Simulation summary

gaseous BaS⁻, doublet, anion of: barium monosulfide | ωB97X-D3(BJ) | Ba–S distance: 2.543 Å